Calculated properties

CrMoC2 [R-3m] by PET-OMat-S (machine-learned potential) => B_0 252 GPa
CaLuScTe₂Se₂ [#10] by PBEsol => ⟨d_NN⟩ (Lu site, 6-fold coordination) 2.871 Å
FeCo₂Ni₃ [#10], (001) biaxial strain, ε = +0.5% by EAM (force field) => atomic volume 11.1 Å³/atom
Cd₂In₃GaO₈ [#166] by PBE => atomic volume 13.7 Å³/atom
gallium antimonide [#194] by PBEsol => atomic volume 23.2 Å³/atom
WVO₄ [#14], spin polarization neglected by r2SCAN (remark: doubtful: it includes the strain energy of another functional's geometry) => energy relative to the ferromagnetically initialized configuration 567.3 meV per V atom
Al₃As₂Sb [#8], (001) biaxial strain, ε = +3% by GLLB-SC => directional harmonic mean hole mass ⟨1/m_h*⟩⁻¹ 0.254 m₀
BaPdNiAs₂ [#119], (110) biaxial strain, ε = +0.5% by vdW-DF => atomic volume 23.1 Å³/atom